First-principles data

According to r²SCAN+D3(BJ), In₅Ga₂Sb₃As₄ (R3m, no. 160) (uniaxial [0001] strain of -1.2%) has a calculated band gap of 0.00 eV.